Simulation summary

Formula  Case  Theory  Remark  Result
As substituting for one Si atom at a depth of 0.7 Å in Si/Ti-terminated TiSi(210)  axes b < c < a  rev-vdW-DF2  this method missed its lab check on pure metals  substitutional incorporation energy (As source: gaseous AsH₃ minus 3/2 H₂, Si sink: crystalline Si) -1.15 eV; solute segregation energy (zero at the corresponding site 5.0 Å deep, negative where this site is more stable) -0.57 eV
substitutional Zn at a lattice site 2.2 Å below the stepped Rh(211) surface  -  rev-vdW-DF2  this method missed its lab check on pure metals  substitution energy of Zn for Rh relative to bulk Zn and bulk Rh -0.68 eV; solute segregation energy (zero at the corresponding site 4.5 Å deep, negative where this site is more stable) -0.38 eV